Calculated properties

Compound	System	Method	Remark	Log10 of the uptake rate on Mo(110) over that on fluorinated HfO2 (250 °C)
bare Mo(110) versus amorphous HfO2 with 6.7 F per nm²	initial uptake of MoF6 with no inhibitor, precursor at 10 Pa	transition-state theory on rev-vdW-DF2//r²SCAN+rVV10 (no better than guessing on published processes)	this method missed its lab check on sticking probabilities; first steps on ideal surfaces, not a film's selectivity; one patch of a glass that a learned potential made; the slab has a lower form; this approach missed its lab check on selectivity; uptake on Mo(110) may be too high	0.2